| compound | symmetry | system | method | result |
|---|---|---|---|---|
| Y2Co4Si3P | P4mm | neutral Y vacancy (next to 8 Co, 4 P and 4 Si), 40-atom cell | r²SCAN | D(E) averaged from about 0.4 eV below to about 0.4 eV above E_F 0.539 states/eV per atom |
| HfMoN₆Zr₄ | Pm | Mo_Zr× (site 2 of 4), 24-atom supercell | HLE17 | D(E) averaged from about 0.4 eV below to about 0.4 eV above E_F 0.480 states/eV per atom |
| Al₃Pt | Cmcm | - | r²SCAN | D(E) averaged from about 0.4 eV below to about 0.4 eV above E_F 0.254 states/eV per atom |
| BaCa3Ir | R-3m | K substituting for Ba, 1 in 7 | GGA-PBEsol | D(E) averaged from about 0.4 eV below to about 0.4 eV above E_F 0.759 states/eV per atom |
| Ca2LaCu4Si4 | C2/m | Mn substituting for Cu (3-fold site), 1 in 12 | WC | D(E) averaged from about 0.4 eV below to about 0.4 eV above E_F 0.485 states/eV per atom; spin polarization P close to the Fermi level -4.90 %; net μ_spin per cell 3.298 μB; max. atomic spin moment m_s 3.310 μB |
| Ba₄OZn | Cmcm | - | vdW-DF2 | D(E) averaged from about 0.4 eV below to about 0.4 eV above E_F 0.735 states/eV per atom |
| YRh2Sn | P63/mmc | neutral Rh-on-Y antisite, 32-atom cell | r²SCAN | D(E) averaged from about 0.4 eV below to about 0.4 eV above E_F 0.689 states/eV per atom |
| BaMg6Ag2 | P4/mmm | neutral Ag vacancy, 36-atom cell | GGA-PBEsol | D(E) averaged from about 0.4 eV below to about 0.4 eV above E_F 0.507 states/eV per atom |
| AsCa₂Rh₃ | R-3m | As_Rh×, 24-atom supercell | HSE | D(E) averaged from about 0.4 eV below to about 0.4 eV above E_F 0.337 states/eV per atom |
| Y6Zn5Sn | C2/m | Ni substituting for Zn (site 2 of 3), 1 in 10 | r²SCAN-L | D(E) averaged from about 0.4 eV below to about 0.4 eV above E_F 0.712 states/eV per atom |
| IrRhY₂ | Fm-3m | Pt_Ir, site fraction 1/8 | GGA-PBEsol | D(E) averaged from about 0.4 eV below to about 0.4 eV above E_F 0.406 states/eV per atom |
| δ-AuSn | P63/mmc | - | r²SCAN+SOC | D(E) averaged from about 0.4 eV below to about 0.4 eV above E_F 0.320 states/eV per atom |
| ordered In₀.₅Al₀.₅As | Amm2 | Sn_In (8-fold site), site fraction 1/12 | r²SCAN+SOC | D(E) averaged from about 0.4 eV below to about 0.4 eV above E_F 0.313 states/eV per atom |
| Cu6Zn6In | C2/m | neutral In-on-Cu antisite (site 2 of 2), 26-atom cell | LDA | D(E) averaged from about 0.4 eV below to about 0.4 eV above E_F 0.218 states/eV per atom |
| Au₄ScV | P4/mmm | Au_Sc×, 24-atom supercell | HSE | D(E) averaged from about 0.4 eV below to about 0.4 eV above E_F 0.355 states/eV per atom; spin polarization P close to the Fermi level -3.00 %; net μ_spin per cell 10.5 μB; max. atomic spin moment m_s 2.505 μB |
| B2 PdCu | Pm-3m | Ti substituting for Pd, 1 in 16 | HSE | D(E) averaged from about 0.4 eV below to about 0.4 eV above E_F 0.254 states/eV per atom |